According to ωB97M(2)//PBE0-D3(BJ), the gas-phase reaction ReI(CO)5 → ReI(CO)4 + CO (remark: not checked against measurements) has a reaction enthalpy for bond cleavage at 298 K of 141.4 kJ mol⁻¹. At the PBE0-D3(BJ) level, the gas-phase reaction Sn(SiH3)4 → Sn(SiH3)3 + SiH3 shows a reaction enthalpy for bond cleavage at 298 K of 261.4 kJ mol⁻¹ and a reaction entropy change at 298 K, 1 bar of 174 J/(mol K). According to r²SCAN-D4//PBE0-D3(BJ), the gas-phase reaction HfCp2Cl2 → HfCpCl2 + Cp (remark: not checked against measurements) has a reaction enthalpy for bond cleavage at 298 K of 358.8 kJ mol⁻¹. At the CCSD(T)//PBE0-D3(BJ) level, the gas-phase reaction SiMe3F → SiMe3 + F shows a reaction enthalpy for bond cleavage at 298 K of 666.7 kJ mol⁻¹. According to ωB97M(2)//PBE0-D3(BJ), the gas-phase reaction BiMe2(NiPr2) → BiMe2 + NiPr2 (remark: not checked against measurements) has a reaction enthalpy for bond cleavage at 298 K of 181.8 kJ mol⁻¹. According to PBE0-D3(BJ), the gas-phase reaction CI2 → CI + I has a reaction enthalpy for bond cleavage at 298 K of 202.5 kJ mol⁻¹ and a reaction entropy change at 298 K, 1 bar of 115 J/(mol K). At the CCSD(T)//PBE0-D3(BJ) level, the gas-phase reaction AsH2(tBu) → AsH(tBu) + H shows a reaction enthalpy for bond cleavage at 298 K of 309.0 kJ mol⁻¹. At the ωB97M(2)//PBE0-D3(BJ) level, the gas-phase reaction Sn(C5Me5)2 → Sn(C5Me5) + C5Me5 (remark: not checked against measurements) shows a reaction enthalpy for bond cleavage at 298 K of 253.8 kJ mol⁻¹. According to r²SCAN-D4//PBE0-D3(BJ), the gas-phase reaction InMe2(StBu) → InMe2 + StBu (remark: not checked against measurements) has a reaction enthalpy for bond cleavage at 298 K of 298.4 kJ mol⁻¹. At the CCSD(T)//PBE0-D3(BJ) level, the gas-phase reaction GeH3(SMe) → GeH3 + SMe (remark: not checked against measurements) shows a reaction enthalpy for bond cleavage at 298 K of 306.1 kJ mol⁻¹. According to CCSD(T)//PBE0-D3(BJ), the gas-phase reaction Cr(C2H4)(CO)5 → Cr(C2H4)(CO)4 + CO (remark: the program warned about an electronic state) has a reaction enthalpy for bond cleavage at 298 K of 142.1 kJ mol⁻¹. At the CCSD(T)//PBE0-D3(BJ) level, the gas-phase reaction Hf(NEtMe)(OMe)3 → Hf(OMe)3 + NEtMe (remark: not checked against measurements) shows a reaction enthalpy for bond cleavage at 298 K of 380.7 kJ mol⁻¹. At the PBE0-D3(BJ) level, the gas-phase reaction GeCl2(OH2) → GeCl2 + H2O (remark: not checked against measurements) shows a reaction enthalpy for bond cleavage at 298 K of 54.7 kJ mol⁻¹ and a reaction entropy change at 298 K, 1 bar of 132 J/(mol K). At the r²SCAN-D4//PBE0-D3(BJ) level, the gas-phase reaction LaCp3(NCMe) → LaCp3 + MeCN (NCMe: acetonitrile) (remark: not checked against measurements) shows a reaction enthalpy for bond cleavage at 298 K of 65.9 kJ mol⁻¹. According to PBE0-D3(BJ), the gas-phase reaction NbMe5 → NbMe4 + Me (remark: not checked against measurements) has a reaction enthalpy for bond cleavage at 298 K of 186.3 kJ mol⁻¹ and a reaction entropy change at 298 K, 1 bar of 170 J/(mol K). According to PBE0-D3(BJ), the gas-phase reaction Bi(NHtBu)3 → Bi(NHtBu)2 + NHtBu (remark: not checked against measurements) has a reaction enthalpy for bond cleavage at 298 K of 212.9 kJ mol⁻¹ and a reaction entropy change at 298 K, 1 bar of 208 J/(mol K). According to CCSD(T)//PBE0-D3(BJ), the gas-phase reaction ZnCl(NC4H8) → ZnCl + NC4H8 (NC4H8: pyrrolidino) (remark: not checked against measurements) has a reaction enthalpy for bond cleavage at 298 K of 295.5 kJ mol⁻¹. According to ωB97M(2)//PBE0-D3(BJ), the gas-phase reaction Zr(NMe2)3(acac) → Zr(NMe2)2(acac) + NMe2 (acac: acetylacetonato) (remark: not checked against measurements) has a reaction enthalpy for bond cleavage at 298 K of 315.8 kJ mol⁻¹. According to ωB97M-V//PBE0-D3(BJ), the gas-phase reaction B(iBu)Cl2 → BCl2 + iBu (remark: not checked against measurements) has a reaction enthalpy for bond cleavage at 298 K of 441.7 kJ mol⁻¹, a Gibbs free energy of reaction at 298 K and 1 bar of 386 kJ mol⁻¹, a Gibbs free energy of reaction at 500 K and 1 bar of 346 kJ mol⁻¹ and a Gibbs free energy of reaction at 700 K and 1 bar of 306 kJ mol⁻¹. At the ωB97M(2)//PBE0-D3(BJ) level, the gas-phase reaction SbHCl2 → SbCl2 + H shows a reaction enthalpy for bond cleavage at 298 K of 258.6 kJ mol⁻¹. According to ωB97M-V//PBE0-D3(BJ), the gas-phase reaction Hf(OMe)4(C2H4) → Hf(OMe)4 + C2H4 (remark: not checked against measurements; a ligand is only loosely held) has a reaction enthalpy for bond cleavage at 298 K of 11.5 kJ mol⁻¹, a Gibbs free energy of reaction at 298 K and 1 bar of -19 kJ mol⁻¹, a Gibbs free energy of reaction at 500 K and 1 bar of -44 kJ mol⁻¹ and a Gibbs free energy of reaction at 700 K and 1 bar of -68 kJ mol⁻¹. According to PBE0-D3(BJ), the gas-phase reaction TiI2 → TiI + I has a reaction enthalpy for bond cleavage at 298 K of 339.3 kJ mol⁻¹ and a reaction entropy change at 298 K, 1 bar of 119 J/(mol K). According to ωB97M(2)//PBE0-D3(BJ), the gas-phase reaction SbBr → Sb + Br has a reaction enthalpy for bond cleavage at 298 K of 252.6 kJ mol⁻¹. According to CCSD(T)//PBE0-D3(BJ), the gas-phase reaction Ti(C5Me5)(OH)3 → Ti(C5Me5)(OH)2 + OH (remark: not checked against measurements) has a reaction enthalpy for bond cleavage at 298 K of 418.3 kJ mol⁻¹.